DFT results

transition state 3 in the aqueous-phase Ga–P scission of the GaP model cluster Ga(OH)2(H2O)-PH2 by H3PO4, 6 further explicit waters, etchant at 1 mol/L, a path on which the metal first binds the new group; at this point: Ga-P breaks by B3LYP-D4/C-PCM → d(Ga–P) for the bond to the leaving group 3.073 Å, magnitude of the imaginary frequency ν‡ 67 cm^-1